DFT results

- Li₃SbNi₂O₆ (C2/m), neutral Li on the Ni site, 36-atom supercell: hybrid DFT (HSE06) calculated gap between filled and empty levels 2.023 eV, net spin moment of the cell 9 μB, largest spin moment on one atom 1.725 μB
- MgBi2O6 (P42/mnm), In substituting for Mg, 25% In: DFT (r2SCAN) calculated gap between filled and empty levels 0.000 eV
- antiperovskite Ca₃SnO (Pm3̄m), La on the Ca site, site fraction 1/21: hybrid DFT (HSE06) calculated gap between filled and empty levels 0.000 eV
- Cd5HgS4Se2 (P3m1), neutral Se interstitial, 36-atom cell: DFT (LDA) calculated gap between filled and empty levels 0.072 eV
- Mn₃ZnF₈ (C222), neutral F vacancy (site 3 of 3), 36-atom supercell: r2SCAN+rVV10 (remark: not the ground state) calculated gap between filled and empty levels 0.985 eV
- YPdAs (P31m): mBEEF calculated gap between filled and empty levels 0.000 eV
- Si₂Te, neutral Si vacancy (next to 4 Si) in a sheet, 24-atom supercell: optB86b-vdW calculated gap between filled and empty levels 0.000 eV
- Ge₂N₂O (Cm), Zn on the Ge site, site fraction 1/12: DD-r2SCANH calculated gap between filled and empty levels 2.959 eV, net spin moment of the cell 2 μB, largest spin moment on one atom 0.722 μB
- In7AlP2Sb6 (Pm), Ti substituting for In (site 3 of 7), 1 in 14: DFT (r2SCAN) calculated gap between filled and empty levels 0.000 eV
- SrCaTi₂N₄ (P4mm), neutral Ti vacancy (site 1 of 2), 32-atom supercell: PBEsol0 (remark: doubtful: the moment doesn't fit the electron count, so bands are partly filled on this k-mesh) calculated gap between filled and empty levels 0.000 eV, net spin moment of the cell 3 μB, largest spin moment on one atom 0.666 μB
- Ti₃Si₅C₈ (P3m1), P on the C site (site 2 of 8), 12.5% P-doped: hybrid DFT (HSE06) calculated gap between filled and empty levels 0.000 eV
- Si₇Ge₃Sn₄ (P1), Ga on the Sn site (next to 1 Si and 3 Sn), site fraction 1/8: DFT-PBEsol calculated gap between filled and empty levels 0.000 eV
- WMoS2Te2 (P-3m1), neutral S-on-W antisite, 48-atom cell: rVV10 calculated gap between filled and empty levels 0.000 eV
- magnesium tetraboride (Pnma), Y on the Mg site, site fraction 1/8: optB88-vdW calculated gap between filled and empty levels 0.000 eV
- Ta₃Al₂C (P4₁32), Ge on the C site, site fraction 1/4: DFT (r2SCAN) calculated gap between filled and empty levels 0.000 eV
- Mg₄STe₃ (Pmm2), As on the S site, site fraction 1/4: DD-RSH-CAM calculated gap between filled and empty levels 1.721 eV, net spin moment of the cell 1 μB, largest spin moment on one atom 0.357 μB